r²SCAN run on rhombohedral CsNaTlBi (R3m, No. 160), neutral native Na interstitial, 32-atom supercell finished: largest shift of a host atom = 0.956 Å